Calculated properties

compound & symmetry & functional & crystal density [g/cm3] \\
\hline
MnFe5 & Amm2 & r2SCAN & 7.34 \\